Calculated properties

At the r2SCAN+rVV10 level, a surface W atom (bonded to O and 10 W, and to N of the adsorbate; 1.0 Å below the adsorbate-free surface's top heavy atom) beside the adsorbed product of the step SiH3(NiPr2) → SiH3* + NiPr2* on 0.5 ML O(3-fold hollow)/W(110)-(2×1) (coverage 0.88 per nm²) (remark: the product may have lower forms) shows a bond distance R(W–O) of 2.06 Å, a smallest bond length d(W–W) of 2.58 Å, a maximum bond distance r_max(W–W) of 3.32 Å and a W(surface)-N(adsorbate) bond distance of 2.22 Å. According to PBEsol ΔSCF on r2SCAN+rVV10 geometries, an Al atom (in CH3Al; bonded to C, and to 3 Pt of the surface) of reacted AlMe3 (split into CH3Al (on Pt) and 2 × CH3 (on Pt)) on clean Pt(111) (coverage 0.94 per nm²) (remark: its lab check passed, but had no case like this; its calibration, in a metal, may not carry over; other products may be lower) has a BE(Al 2p3/2) relative to the Fermi edge with single-line experimental calibration of 72.42 eV. According to harmonic transition-state theory on rev-vdW-DF2, the reaction Si2Cl6* → 2 SiCl3* on Si-terminated PtSi(011) (axes b < a < c) precovered with 3.8 PF3 per nm² (1.58 nm² cell) (remark: this method missed its lab check on clean surfaces' barriers; the layer has a lower arrangement that the search missed; the surface itself rearranges; only an estimate, as no saddle converged; may be too fast, as any rise to the separated fragments isn't counted) has a decadic logarithm of the forward rate coefficient in s⁻¹ at 200 °C of 0.2, a decadic logarithm of the forward rate coefficient in s⁻¹ at 300 °C of 2.1, a decadic logarithm of the forward rate coefficient in s⁻¹ at 400 °C of 3.5 and a log10(s_r) at 300 °C, with s_r the reactive sticking coefficient without blocking by the layer of -11.2. According to r2SCAN-D4//ωB97X-D3(BJ), the gas-phase dissociative electron attachment e⁻ + SbCl2(NEt2) → SbCl(NEt2) + Cl⁻ (remark: not checked against measurements) has a thermochemical onset at 0 K of -0.08 eV. At the HSE06 level, a substitutional vanadium impurity at the Al site in wurtzite aluminum nitride in P63mc (net spin 2 μB at charge 0 and 3 μB at charge -1) (remark: from an extrapolated curve; such barriers missed their lab check, and real ones can be far lower) shows a classical electron trapping barrier from configuration-coordinate potential energy curves, defect charge 0 before capture of 0.01 eV. At the rev-vdW-DF2//r2SCAN+rVV10 level, the reaction O-Mn(EtCp)* + N2H4 → O-Mn(NHNH2)* + EtCpH (co-reactant's ligand exchange; following O-H* + Mn(EtCp)2 → O-Mn(EtCp)* + EtCpH; the grafted Mn is bonded to one O and one OH of the surface) on alpha-cristobalite SiO2 (101) surface, single silanol coverage 4.9 /nm² (1.63 nm² cell) (remark: r2SCAN+rVV10 missed its lab check on barriers) shows a ΔE‡ (from the adsorbed state) of 0.91 eV, an apparent barrier referenced to separated reactants of 0.08 eV, an activation energy of the reverse reaction starting from the adsorbed products of 0.27 eV and an energetic span of the reaction path, desorption included (largest rise from any state to a later one) of 1.46 eV. According to HSE06, N on O's site next to Si on Y's site in cubic Y2O3 in Ia-3 (charge -1, spin 1/2, on the Y site with 6 O at a mean 2.28 Å, about C1 symmetry, nucleus: O with 4 Y at 2.21 to 2.30 Å, 4.17 Å from the atom with the most spin) (remark: this charge is never the stable one) has a ¹⁷O isotropic hyperfine coupling constant of -13.9 MHz, a ¹⁷O anisotropic HFCC A_aniso (A∥ = A_iso + 2A_aniso) of -2.53 MHz, a site spin magnetisation (Voronoi-cell integration) of 0.059 electrons, a s-projected spin magnetization within the atom's PAW sphere of 0.002 electrons and a N_p↑ − N_p↓ in the atom's PAW sphere of 0.009 electrons. According to CCSD(T)//ωB97X-D3(BJ), HfCl2(NCO)⁺ formation from gas-phase HfCl3(NCO) (e⁻ + HfCl3(NCO) → HfCl2(NCO)⁺ + Cl + 2e⁻) (remark: not checked against measurements) has a thermochemical onset at 0 K of 12.82 eV. At the HSE06 ΔSCF level, an O atom (bonded to 2 Si at 1.61 Å with an angle of 173°; 3.1 Å from the defect's centre; 2.5 Å into the amorphous SiO2 from the interface at the Ga face (0001) of GaN) at a Ga dangling bond (backed by three N) with added F (charge 0; at the interface at the Ga face (0001) of GaN) in a stack of SiO2 on the polar faces of GaN (remark: atoms' shifts narrowly missed their lab check; one small model of the interface) shows a ΔE_B(O 1s) relative to the same atom in the defect-free system of -0.15 eV. At the r2SCAN+rVV10 level, GaN (wurtzite), Ca content 8.33% and Hf content 8.33% of cation sites ((0001) film at 0% biaxial strain, one quasi-random Ga40Ca4Hf4N48 cell, uniform polarization reversal through the layered hexagonal structure) shows a volume per cation at the transition state of 23.02 Å3, a ratio of lattice constants c/a at the transition state of 1.531 and a calculated band-gap energy (at the transition state) of 1.9 eV. According to PBEsol ΔSCF on r2SCAN geometries, a substitutional Sc impurity at the Hf site next to a substitutional Y impurity at the Hf site in monoclinic hafnium oxide (charge 0, atom: Y with 7 O at 2.17 to 2.36 Å, part of the defect) (remark: such values missed their lab check, which had only other elements) has an Y 3d XPS chemical shift vs. Y on the Hf site (q = -1) of 0.35 eV. At the r2SCAN level, As-doped Si3Ge (P-4m2, 1.04% of Si sites substituted, 3.8×10²⁰ cm⁻³) (ordered alloy, periodic array of neutral dopants, site beside 2 Si and 2 Ge, at the undoped r2SCAN lattice, site symmetry mm2, no spin-orbit coupling) (remark: not checked against measurements; another form is close in energy, and other methods may prefer it; the sampled k-points may miss some valleys) shows a Fermi energy measured from the bottom of the conduction band of 0.287 eV. According to HSE06 on r2SCAN geometries, an O atom (bonded to 2 In and 1 Ga at 1.84 to 2.24 Å) in a-InGaO (In:Ga = 1:1) (defect-free, quenched sample 6) (remark: such values missed their lab check; a learned potential made the glass) has a ¹⁷O quadrupole coupling C_Q (eQV_zz/h) of 4.76 MHz. According to HSE06, a V_O–N pair near the monoclinic HfO2(001)/amorphous SiO2 heterointerface (2.5 Å into the monoclinic HfO2 from interface 1) (remark: one site in one model; not checked against measurements) has a binding energy of N relative to a free N atom (positive if bound), charge state +2 before and after binding of 2.13 eV, a binding energy of N relative to a free N atom (positive if bound), charge state +1 before and after binding of 3.85 eV, a binding energy of N relative to a free N atom (positive if bound), charge state 0 before and after binding of 5.43 eV, a binding energy of N relative to a free N atom (positive if bound), charge state -1 before and after binding of 9.08 eV, a binding energy (positive if bound) relative to a free N atom (Fermi level at mid-gap of monoclinic HfO2) of 5.46 eV and a binding energy (positive if bound) relative to a free N atom (Fermi level at the CBM of monoclinic HfO2) of 8.90 eV. At the r2SCAN+rVV10 level, the reaction Ga-O + HCl → Ga-Cl + H-O of one molecule with one Ga-O bond in Ga2O3 (amorphous) (at one 1.84 Å bond picked for a low transition state, with the attacked Ga bonded to 4 O, and the leaving O to 3 Ga at angles of 94° and 118° to the bond) (remark: this method missed its lab check on reaction energies; a learned potential made the glass; other bonds change too; the search is unsure in glasses with a metal; the molecule splits at another bond first; the attacked bond doesn't fully break) shows a ΔE_r with respect to the isolated gas molecule and the empty glass host (exothermic if < 0) of -0.51 eV. According to transition-state theory on r2SCAN+rVV10, the reaction Si-CH3 + HBr → Si-Br + CH4 of one molecule with one Si-CH3 bond in Si27C18O45H54 model of porous organosilicate glass (SiCOH) with two methyls for every three silicon atoms (at one 1.84 Å bond picked as typical, with the attacked Si bonded to 3 O and 1 C, and the leaving C to 3 H and 1 Si at angles of 110°, 110° and 112° to the bond) (remark: not checked against measurements; the glass is a bond-switching model; no tunnelling or back reaction) has a log10(A/s⁻¹) at 900 °C (ZPE term included in A) of 12.2. According to HSE06-D3(BJ)//r2SCAN+rVV10, the reaction Al* + 3 F* + 2 CH3CN(g) → AlF3(CH3CN)2(g) at the added Al atom (originally bonded to 5 F) on α-AlF3(01-12) decorated with a single added AlF3 unit (1.92 nm² cell) (remark: not checked against measurements) has a total reaction energy per atom removed of 1.35 eV. According to transition-state theory on RPBE with r2SCAN+rVV10's prefactor, a single Zn adatom at a square-microfacet (A-type) step on the Re(0001) surface (remark: the same calculation in r2SCAN+rVV10 missed its lab check on barriers) has a single-path hop rate of a step-attached adatom along the step foot at 25 °C of 600000 s⁻¹, a single-path hop rate of a step-attached adatom along the step foot at 100 °C of 1.5e+07 s⁻¹, a single-path hop rate of a step-attached adatom along the step foot at 250 °C of 6e+08 s⁻¹ and a single-path hop rate of a step-attached adatom along the step foot at 400 °C of 4.6e+09 s⁻¹. At the LAK on r2SCAN geometries level, an In atom (bonded to 5 O; to 6 O without the defect; 2.73 Å from the defect) at an O vacancy holding two H (charge +2; as one H on metal and a hydroxyl; the missing O was bonded to 4 In; nearest metals In at 2.1 Å, In at 2.3 Å, In at 2.3 Å, In at 2.7 Å and Zn at 3.7 Å) in a-InZnO (In:Zn = 2:1) (remark: such values missed their lab check, which had only other elements; a learned potential made the glass) shows a ¹¹⁵In nuclear quadrupole coupling constant (C_Q) of -119 MHz. At the PBEsol on r2SCAN geometries level, one impact of a neutral 35 eV Ar atom on clean Si(100) (p(2×2), buckled dimers) (incident along the normal, aimed at a point 0.1 Å from the highest Si atom, on a line that passes 0.10 Å from Si at the top and 1.82 Å from Si 1.4 Å below the top, slab at 0 K) (remark: not checked against measurements; the slab is thin for this impact; not converged with the k-mesh; one trajectory, not a mean) shows a total-energy difference, final state (relaxed slab, departed species at rest) minus initial state (undisturbed slab, free projectile) of 4.32 eV. According to r2SCAN on r2SCAN+rVV10 geometries, a Xe atom (no bond to the surface) of reacted XeF2 (split into Xe (with no bond to the surface), F (on Ga) and F (on As)) on pristine In0.5Ga0.5As (110) facet (coverage 0.69 per nm²) (remark: the alloy is an ordered stand-in; other products may be lower) has a ground-state QTAIM charge of Xe of 0.03 e, a Bader atomic charge q(Xe) in the core-hole final state, hole charge counted of 0.92 e and an increase in the adsorbate's Bader electron population with the core hole (an overestimate of the charge transfer) of 0.14. At the r2SCAN level, rhodium impurity at the (10-12)[1-210] symmetric tilt boundary in hexagonal close-packed ruthenium (one solute atom per 0.69 nm²) (remark: only its sign was checked against measurements) shows a Rice-Wang change in cleavage work per impurity atom (negative when embrittling), impurity at its minimum-energy site on either cleaved surface of -0.31 eV and a ΔW_sep (solute at its lowest-energy fracture-surface site) of -0.07 J/m². According to r2SCAN, bulk AlP (F-43m) in which 3.12% of the aluminum sites are occupied by zinc (impurity density 7.6×10²⁰ cm⁻³) (periodic array of neutral dopants, at the undoped r2SCAN lattice, no spin-orbit coupling) (remark: the same calculation in HSE06 missed its lab check) has a calculated doping-induced change in the separation of the host-like conduction and valence band edges of -0.054 eV. According to rev-vdW-DF2, SiHCl2 adsorbed on a silicon-terminated C54 TiSi2(111) surface already carrying 1.7 C6H6 per square nanometer (1.82 nm² cell) has a net QTAIM charge on the adsorbate of -0.54 e, a change in work function due to adsorption of 0.44 eV and a highest-frequency harmonic mode of the adsorbate of 2060 cm-1. At the RPBE on rescaled r2SCAN geometries level, an unsupported 1.05-nm-thick nanosheet with (100) faces, made of OsAl in Pm-3m (7 atomic layers, both faces Al-terminated) shows a N(E_F) of 0.599 states/(eV atom). According to HSE06-D3(BJ)//r2SCAN+rVV10, the reaction Ti* + Hdmae(g) → Ti(dmae)* + H* (on O) (dmae = 2-dimethylaminoethoxide) at a top Ti atom (originally bonded to 5 O) on clean anatase TiO2 (101) slab (1.55 nm² cell) (remark: not checked against measurements) has a ligand-uptake reaction energy of -2.02 eV. According to r2SCAN, a substitutional Zn impurity in tantalum in P42/mnm (the lowest of the inequivalent sites) (remark: not checked against measurements) has a dissolution energy of Zn, referenced to bulk Zn of -0.01 eV. According to HSE06 on r2SCAN geometries, an O atom (of a hydroxyl; neighbours Zn at 2.05 Å (which has 4 O), In at 2.20 Å (6 O), In at 2.50 Å (6 O); H at 0.970 Å; 0.97 Å from the defect) at interstitial H (charge +1; as a hydroxyl; nearest metals Zn at 2.4 Å, In at 2.5 Å, Zn at 2.7 Å, In at 2.7 Å and Ga at 3.0 Å) in amorphous 2:1:3 indium-gallium-zinc oxide (remark: such values missed their lab check; a learned potential made the glass; includes a lasting rearrangement of the glass) has a ¹⁷O quadrupole coupling C_Q (eQV_zz/h) of -6.11 MHz and a η_Q of 0.17. According to harmonic transition-state theory on optB88-vdW//rev-vdW-DF2, the reaction N2* → 2 N* on Mo(321) precovered with 12.6 NH per nm² (1.11 nm² cell) (remark: the same calculation in rev-vdW-DF2 missed its lab check on clean surfaces' barriers; the barrier may be too high, as the path starts above the reactants' lowest state; the layer rearranges into a higher form than its reference, and a lower one may exist) has a decadic logarithm of the forward rate coefficient in s⁻¹ at 200 °C of 2.5, a decadic logarithm of the forward rate coefficient in s⁻¹ at 300 °C of 4.1, a decadic logarithm of the forward rate coefficient in s⁻¹ at 400 °C of 5.2 and a 300 °C reverse rate constant per site at unit coverages, log10(k/s⁻¹) of -11.0. At the RPBE//r2SCAN+rVV10 level, the ligand transfer F* + Ga(CH3)3 → CH3* + GaF(CH3)2, which hands CH3 to a top Sc atom (originally bonded to 5 F) on (100) ScF3 at the fivefold site (1.62 nm² cell) (remark: not checked against measurements) shows a ΔE_ads before reaction (negative if bound) of 0.06 eV, a reaction energy from the separated reactants to the separated products of 1.59 eV, a reaction energy before product desorption, relative to the separated reactants of 1.10 eV and a desorption energy (E_des) of the gas-phase product of 0.49 eV. At the optB88-vdW//rev-vdW-DF2 level, the reaction Si2H6* → SiH3SiH2* + H* on Ni-terminated δ-Ni2Si(100) (axes b < a < c) precovered with 2.9 CH2CHCH2 per nm² (1.05 nm² cell) (remark: not checked against measurements; the layer rearranges into a higher form than its reference, and a lower one may exist; it may split as it lands; an adsorbate has partly split) shows an energy change of the surface reaction, each species adsorbed on its own of -0.20 eV. According to rev-vdW-DF2, Rh(cyclo[C(CHCH3)CHCHCHCH])(chd) adsorbed on Rh(100) (chd: 1,3-cyclohexadiene) (remark: a bond is so stretched that an adsorbate may be little more than its pieces; an adsorbate's ring lies on the surface, and has nearly left its metal) has a nearest-neighbour distance from adsorbate Rh to surface Rh of 2.50 Å, a shortest C-Rh distance (adsorbate C, surface Rh) of 2.12 Å, a shortest H-Rh distance (adsorbate H, surface Rh) of 1.94 Å, a d(Rh–C) in the adsorbate of 2.07 Å, a longest intra-adsorbate C-C bond length of 1.53 Å and a d(C–H) in the adsorbate of 1.14 Å.